Calculated properties

Mn2FeMoO6 (R3)
functional: r2SCAN
remark: doubtful
shear modulus (VRH average): 58.37 GPa
modulus of elasticity (Hill average): 159.1 GPa
elastic tensor component C<sub>11</sub>: 267.4 GPa
elastic tensor component C<sub>12</sub>: 160.2 GPa
elastic tensor component C<sub>13</sub>: 152.7 GPa
elastic tensor component C<sub>33</sub>: 270.7 GPa

ordered Hf<sub>0.75</sub>Ti<sub>0.25</sub>NBr (Pm)
functional: MACE-MPA-0+D3(BJ) (machine-learned potential)
shear modulus (VRH average): 18.02 GPa
modulus of elasticity (Hill average): 49.01 GPa
highest phonon frequency at q = 0 for the cell used in the calculation: 679.1 cm-1
formation energy referenced to the R-3m phases of TiNBr and HfNBr: 0.547 meV atom⁻¹
ν<sub>VRH</sub>: 0.359

Al1 Nb1 O4 (P2/c)
functional: SevenNet-l3i5+D3(BJ) (machine-learned potential)
shear modulus (VRH average): 75.67 GPa
modulus of elasticity (Hill average): 201.5 GPa
highest phonon frequency at q = 0 for the cell used in the calculation: 810.0 cm-1
ν<sub>VRH</sub>: 0.331
polycrystalline P-wave velocity: 7.762 km/s
speed of sound (shear waves, polycrystal): 3.899 km/s

F4 O2 Rb2 S1 (I4/mmm)
functional: SevenNet-0 (machine-learned potential)
shear modulus (VRH average): 7.27 GPa
modulus of elasticity (Hill average): 18.96 GPa
ν<sub>VRH</sub>: 0.305
polycrystalline P-wave velocity: 2.873 km/s
speed of sound (shear waves, polycrystal): 1.522 km/s
Debye temperature (elastic): 192.2 K

Ba2 Ca1 O6 Se1 (Fm-3m)
functional: PBEsol
shear modulus (VRH average): 71.82 GPa
modulus of elasticity (Hill average): 180.3 GPa
elastic tensor component C<sub>11</sub>: 231.4 GPa
elastic tensor component C<sub>12</sub>: 68.14 GPa
elastic tensor component C<sub>44</sub>: 65.93 GPa

SrTiPd2Al (I-4m2)
functional: MACE-MPA-0 (machine-learned potential)
shear modulus (VRH average): 24.65 GPa
modulus of elasticity (Hill average): 65.68 GPa
elastic tensor component C<sub>11</sub>: 96.07 GPa
elastic tensor component C<sub>12</sub>: 53.24 GPa
elastic tensor component C<sub>13</sub>: 53.46 GPa
elastic tensor component C<sub>33</sub>: 77.66 GPa

Al4 As4 Cd1 Te1 (R3m)
functional: PET-OMAD-S (machine-learned potential)
shear modulus (VRH average): 27.22 GPa
modulus of elasticity (Hill average): 71.02 GPa
elastic tensor component C<sub>11</sub>: 103.8 GPa
elastic tensor component C<sub>12</sub>: 39.23 GPa
elastic tensor component C<sub>13</sub>: 35.24 GPa
elastic tensor component C<sub>33</sub>: 118.3 GPa

Ba1 Cu1 Sb1 Se3 (P2<sub>1</sub>/m)
functional: PET-MAD-S 1.6 (machine-learned potential)
shear modulus (VRH average): 21.05 GPa
modulus of elasticity (Hill average): 53.35 GPa
ν<sub>VRH</sub>: 0.267
polycrystalline P-wave velocity: 3.436 km/s
speed of sound (shear waves, polycrystal): 1.936 km/s
Debye temperature (elastic): 212.2 K

MgCdZnO3 (P3m1)
functional: PBEsol
shear modulus (VRH average): 28.81 GPa
modulus of elasticity (Hill average): 79.98 GPa
elastic tensor component C<sub>11</sub>: 164.7 GPa
elastic tensor component C<sub>12</sub>: 90.17 GPa
elastic tensor component C<sub>13</sub>: 87.62 GPa

zincblende MgTe
functional: PBEsol
shear modulus (VRH average): 11.68 GPa
modulus of elasticity (Hill average): 31.67 GPa
elastic tensor component C<sub>11</sub>: 45.82 GPa
elastic tensor component C<sub>12</sub>: 31.88 GPa
elastic tensor component C<sub>44</sub>: 16.51 GPa
ν<sub>VRH</sub>: 0.355

Ag3 Hf1 Ti2 Zr6 (Cmmm)
functional: PET-MAD-S 1.6 (machine-learned potential)
remark: doubtful: it relaxed to a cell whose proportions differ from the given one's by over 8%
shear modulus (VRH average): 27.21 GPa
modulus of elasticity (Hill average): 74.42 GPa
highest phonon frequency at q = 0 for the cell used in the calculation: 195.0 cm-1
formation energy referenced to the P4/mmm phases of HfZr<sub>2</sub>Ag and TiZr<sub>2</sub>Ag: 9.326 meV atom⁻¹
ν<sub>VRH</sub>: 0.367
polycrystalline P-wave velocity: 4.127 km/s

Pt1 S4 Se2 Sn1 Zr1 (Cm)
functional: rVV10
shear modulus (VRH average): 12.19 GPa
modulus of elasticity (Hill average): 32.62 GPa
highest phonon frequency at q = 0 for the cell used in the calculation: 346.1 cm-1
ν<sub>VRH</sub>: 0.338

Al3 Rh4 W1 (P4/mmm)
functional: PET-OMat-S (machine-learned potential)
shear modulus (VRH average): 121.1 GPa
modulus of elasticity (Hill average): 306.1 GPa
elastic tensor component C<sub>11</sub>: 392.3 GPa
elastic tensor component C<sub>12</sub>: 109.8 GPa
elastic tensor component C<sub>13</sub>: 156.4 GPa
elastic tensor component C<sub>33</sub>: 318.0 GPa

Ba3 O1 Zn1 (Pm-3m)
functional: MACE-MPA-0 (machine-learned potential)
shear modulus (VRH average): 15.15 GPa
modulus of elasticity (Hill average): 38.19 GPa
elastic tensor component C<sub>11</sub>: 45.74 GPa
elastic tensor component C<sub>12</sub>: 16.93 GPa
elastic tensor component C<sub>44</sub>: 15.67 GPa
ν<sub>VRH</sub>: 0.260

ordered CdSn<sub>0.5</sub>Si<sub>0.5</sub>N<sub>2</sub> (I-4)
functional: PET-OMAD-S (machine-learned potential)
shear modulus (VRH average): 60.56 GPa
modulus of elasticity (Hill average): 159.9 GPa
elastic tensor component C<sub>11</sub>: 209.1 GPa
elastic tensor component C<sub>12</sub>: 118.7 GPa
elastic tensor component C<sub>13</sub>: 125.1 GPa
elastic tensor component C<sub>33</sub>: 178.1 GPa

Br1 Cd3 Cl2 Sb1 (Pm)
functional: MACE-MPA-0 (machine-learned potential)
shear modulus (VRH average): 4.68 GPa
modulus of elasticity (Hill average): 12.38 GPa
highest phonon frequency at q = 0 for the cell used in the calculation: 189.8 cm-1
formation energy referenced to the Pm phases of Cd<sub>3</sub>SbBr<sub>3</sub> and Cd<sub>3</sub>SbCl<sub>3</sub>: 1.466 meV atom⁻¹
ν<sub>VRH</sub>: 0.321
polycrystalline P-wave velocity: 2.105 km/s

C5 Si7 (P31m)
functional: Tersoff (force field)
shear modulus (VRH average): 339.0 GPa
modulus of elasticity (Hill average): 736.7 GPa
highest phonon frequency at q = 0 for the cell used in the calculation: 2174 cm-1
mixing enthalpy (reference states: Si and C, both in space group P63/mmc): -2.948 meV atom⁻¹
ν<sub>VRH</sub>: 0.087
empirical-model Hv: 51.19 GPa

ordered NaAlS<sub>0.5</sub>Se<sub>1.5</sub> (C2)
functional: PET-OMAD-S (machine-learned potential)
shear modulus (VRH average): 10.33 GPa
modulus of elasticity (Hill average): 27.83 GPa
ν<sub>VRH</sub>: 0.347
polycrystalline P-wave velocity: 3.782 km/s
speed of sound (shear waves, polycrystal): 1.832 km/s
Debye temperature (elastic): 210.0 K

P1 Ru1 Y1 (P-62m)
functional: PET-OMat-S (machine-learned potential)
shear modulus (VRH average): 74.93 GPa
modulus of elasticity (Hill average): 189.9 GPa
elastic tensor component C<sub>11</sub>: 218.8 GPa
elastic tensor component C<sub>12</sub>: 76.98 GPa
elastic tensor component C<sub>13</sub>: 102.8 GPa
elastic tensor component C<sub>33</sub>: 223.6 GPa

Ti3WN2 (Imm2)
functional: PET-OMat-S (machine-learned potential)
shear modulus (VRH average): 85.03 GPa
modulus of elasticity (Hill average): 222.7 GPa
ν<sub>VRH</sub>: 0.309
polycrystalline P-wave velocity: 6.255 km/s
speed of sound (shear waves, polycrystal): 3.287 km/s
Debye temperature (elastic): 471.6 K

Cl6 Ir1 Na1 Rb2 (I4/m)
functional: r2SCAN
shear modulus (VRH average): 8.97 GPa
modulus of elasticity (Hill average): 24.15 GPa
elastic tensor component C<sub>11</sub>: 41.74 GPa
elastic tensor component C<sub>12</sub>: 18.86 GPa
elastic tensor component C<sub>13</sub>: 18.09 GPa

Ge1 Ir3 (I4/mcm)
functional: SevenNet-0 (machine-learned potential)
shear modulus (VRH average): 50.71 GPa
modulus of elasticity (Hill average): 143.5 GPa
elastic tensor component C<sub>11</sub>: 367.0 GPa
elastic tensor component C<sub>12</sub>: 234.3 GPa
elastic tensor component C<sub>13</sub>: 243.5 GPa
elastic tensor component C<sub>33</sub>: 355.2 GPa

Au1 Cl3 Rb4 (Pm-3m)
functional: PET-MAD-S 1.6 (machine-learned potential)
shear modulus (VRH average): 8.73 GPa
modulus of elasticity (Hill average): 21.86 GPa
elastic tensor component C<sub>11</sub>: 37.63 GPa
elastic tensor component C<sub>12</sub>: 3.25 GPa
elastic tensor component C<sub>44</sub>: 5.34 GPa
ν<sub>VRH</sub>: 0.252

YScZn6 (P4/mmm)
functional: MACE-MPA-0 (machine-learned potential)
shear modulus (VRH average): 33.43 GPa
modulus of elasticity (Hill average): 86.75 GPa
elastic tensor component C<sub>11</sub>: 124.3 GPa
elastic tensor component C<sub>12</sub>: 37.37 GPa
elastic tensor component C<sub>13</sub>: 54.24 GPa
elastic tensor component C<sub>33</sub>: 102.7 GPa

Al1 Au1 Ca1 Sr1 (Amm2)
functional: PET-OMAD-S (machine-learned potential)
shear modulus (VRH average): 12.76 GPa
modulus of elasticity (Hill average): 33.77 GPa
ν<sub>VRH</sub>: 0.323
polycrystalline P-wave velocity: 3.079 km/s
speed of sound (shear waves, polycrystal): 1.573 km/s
Debye temperature (elastic): 172.2 K

Al2 As4 Be1 Si1 (I-42m)
functional: PET-OMat-S (machine-learned potential)
shear modulus (VRH average): 46.99 GPa
modulus of elasticity (Hill average): 115.3 GPa
elastic tensor component C<sub>11</sub>: 112.7 GPa
elastic tensor component C<sub>12</sub>: 46.16 GPa
elastic tensor component C<sub>13</sub>: 48.92 GPa
elastic tensor component C<sub>33</sub>: 119.3 GPa

Si5 Sn1 (I-4m2)
functional: GFN1-xTB (tight binding)
shear modulus (VRH average): 37.05 GPa
modulus of elasticity (Hill average): 96.47 GPa
elastic tensor component C<sub>11</sub>: 138.8 GPa
elastic tensor component C<sub>12</sub>: 39.85 GPa
elastic tensor component C<sub>13</sub>: 63.03 GPa
elastic tensor component C<sub>33</sub>: 121.6 GPa

Mg8SeTe7 (P3m1)
functional: PET-OMat-S (machine-learned potential)
shear modulus (VRH average): 12.30 GPa
modulus of elasticity (Hill average): 33.03 GPa
elastic tensor component C<sub>11</sub>: 53.06 GPa
elastic tensor component C<sub>12</sub>: 29.20 GPa
elastic tensor component C<sub>13</sub>: 23.71 GPa
elastic tensor component C<sub>33</sub>: 55.64 GPa

Cd3HgS3Se (Amm2)
functional: MACE-MPA-0 (machine-learned potential)
shear modulus (VRH average): 14.32 GPa
modulus of elasticity (Hill average): 39.00 GPa
ν<sub>VRH</sub>: 0.362
polycrystalline P-wave velocity: 3.504 km/s
speed of sound (shear waves, polycrystal): 1.630 km/s
Debye temperature (elastic): 181.1 K

Cu1 Sn1 Sr1 Zn2 (Imm2)
functional: PET-MAD-S 1.6 (machine-learned potential)
shear modulus (VRH average): 27.49 GPa
modulus of elasticity (Hill average): 70.78 GPa
ν<sub>VRH</sub>: 0.287
polycrystalline P-wave velocity: 3.814 km/s
speed of sound (shear waves, polycrystal): 2.083 km/s
Debye temperature (elastic): 250.7 K

Au2 Ge1 Zn1 (Fm-3m)
functional: MACE-MPA-0 (machine-learned potential)
shear modulus (VRH average): 0.97 GPa
modulus of elasticity (Hill average): 2.91 GPa
elastic tensor component C<sub>11</sub>: 96.52 GPa
elastic tensor component C<sub>12</sub>: 95.21 GPa
elastic tensor component C<sub>44</sub>: 1.27 GPa
ν<sub>VRH</sub>: 0.495

Ca1 Cl3 N3 Sr3 Zn2 (Cm)
functional: PBEsol
shear modulus (VRH average): 27.08 GPa
modulus of elasticity (Hill average): 68.77 GPa
highest phonon frequency at q = 0 for the cell used in the calculation: 455.5 cm-1
formation energy referenced to the R3m phases of SrCaNCl and SrZnNCl: -46.59 meV atom⁻¹
ν<sub>VRH</sub>: 0.270
polycrystalline P-wave velocity: 4.498 km/s